formula, symmetry, method, remark, net spin moment [μB/atom]
Cu6HgTi2Se8, P-4m2, HSE06 hybrid DFT, -, 0.00
nickel scandium ruthenium telluride NiSc2RuTe2, I-42d, r2SCAN+rVV10, -, 0.00
InPS4, I-4, r2SCAN meta-GGA, -, 0.00
V-Pd-Be compound V6PdBe, Pm-3, r2SCAN meta-GGA, -, 0.00
triclinic BiTaO4, -, r2SCAN+rVV10, -, 0.00
cobalt beryllium boride CoBe6B2, P-62m, r2SCAN meta-GGA, the magnetic order is undecided, 0.00
zirconium sulfide Zr5S8, R-3m, r2SCAN meta-GGA, -, 0.00
SrThAsP, F-43m, r2SCAN+rVV10, -, 0.00